chalcopyrite CGSe, (110) face, thickness t = 10.0 Å; HSE06+D3(BJ); theoretical band gap: 1.90 eV; vs experiment: bulk CuGaSe2 (chalcopyrite, I-42d): band gap 1.68 eV (300 K)
CdZnGa4O8 in C2/m, No. 12; RPBE; theoretical band gap: 0.82 eV